Simulation summary

1. CCHCHCC* → CCHCHC* + C* on Al/Ru-terminated RuAl(110): rev-vdW-DF2 (remark: this method missed its lab check) activation barrier relative to the adsorbed reactant 1.22 eV
2. amorphous In2O3, metal with a share of the trapped electrons at an O vacancy holding one H (charge -1; with two electrons trapped on metals): LAK on r2SCAN geometries (remark: such values missed their lab check, which had only other elements; a learned potential made the glass; most sites may ionize in a larger cell; some sites aren't minima in HSE06; some sites include a lasting rearrangement of the glass; most sites are probably less stable than at charge +1) average absolute ¹¹⁵In quadrupole coupling constant C_Q for the 5 sites where In is bonded to 5 O 179 MHz